Within PBE, the (010) surface of In4AlP4Sb (Cm) (4.2 Å film) is found to have an EA of 3.63 eV.
GeSi2N4 (P21/m) was studied in r2SCAN, where its computed band gap equals 4.15 eV.
Within SevenNet-l3i5 (machine-learned potential), magnesium zinc rhodium oxide (MgZnRh4O8) (F-43m, no. 216) is found to have a Debye temperature ΘD from the average sound velocity of 338.6 K.
Within PBEsol, the (10-11) facet of platinum telluride (PtTe) (R-3m, no. 166) (thickness t = 6.8 Å) is found to have a workfunction of 4.38 eV.
Within PBE0, Sb_Ge (site 2 of 5) in ordered Si0.5Ge2.5N4 (Pm, no. 6) (20% Sb doping) is found to have a computed HOMO-LUMO gap of 1.480 eV, a total spin moment per cell of 0.997 μB and a highest spin moment of any atom of 0.329 μB.
A freestanding sheet of H4CdZnO4 (P2/m, no. 10) (N = 2 layers) was studied in r2SCAN, where its VBM depth below vacuum equals 4.26 eV.
Within PET-OMat-S (machine-learned potential), In3PAs2 (P3m1, no. 156) is found to have a mean atomic volume of 28.6 Å^3/atom.
Within PBEsol, the (001) facet of zirconium germanide (ZrGe2) (Cmcm, no. 63) (thickness t = 9.4 Å) is found to have a γ_surf of 1.41 J/m2.
Within PBEsol, the (001) facet of yttrium phosphide (YP) (Fm-3m, no. 225) (thickness t = 8.4 Å) is found to have a workfunction of 3.84 eV.
intermetallic RuCoAl2 (P21, no. 4) was studied in LDA, where its unit-cell parameter a equals 4.650 Å, its b lattice parameter equals 4.623 Å, its unit-cell parameter c equals 4.661 Å, its density ρ equals 7.092 g/cm3, its average distance from each atom to its closest neighbor equals 2.387 Å and its β angle of the conventional unit cell equals 90.45 deg.
Within PBEsol, the (001) facet of tetragonal γ-LiAlO2 (thickness t = 7.8 Å) is found to have a computed lowest direct band-gap energy E_dir of 3.755 eV.
Within PBEsol, the (10-10) facet of ordered Ge0.75Si0.25 (P63mc, no. 186) (13.7 Å thick hydrogen-passivated film) is found to have a surface energy γ relative to the bulk crystal and gas-phase H2 of 0.294 J/m2.
Within LDA, Se_Cl in B2 KCl (Pm-3m, no. 221) (1 of 16 replaced) is found to have a total spin moment per cell of 1 μB.
In substituting for Sn in Sn3PbSe4 (Pm-3m) (1 in 12) was studied in r²SCAN+rVV10 (remark: doubtful), where its total spin moment per cell equals 0.476 μB and its highest spin moment of any atom equals 0.080 μB.
Within MACE-MPA-0+D3(BJ) (machine-learned potential), neutral Mo_i in ordered MoS1.5Se0.5 (P-3m1, no. 164) (36-atom supercell, referenced to the pure elements) is found to have an energy of formation of 2.02 eV.
zinc-blende AlSb was studied in PBE, where its unit-cell parameter a equals 6.222 Å. In experiments on it, a = 6.136 Å (sphalerite, 298 K).